Computed values

BaMgO₄Sr₂ [No. 65] | HSE06 | theoretical electronic band gap 3.80 eV
CaSiSr [No. 62] | HSE06 | theoretical electronic band gap 0.85 eV